compound, symmetry, system, functional, defect formation energy [eV]
ordered Mg0.2Zn0.8O, R3m, "neutral missing Zn atom (site 2 of 4), 30-atom cell, chemical potentials of the pure elements", MACE-MPA-0 (machine-learned potential), 4.80